Calculated properties

orthorhombic GeO (Pca21, no. 29)
functional: rVV10
calculated smallest direct gap: 2.082 eV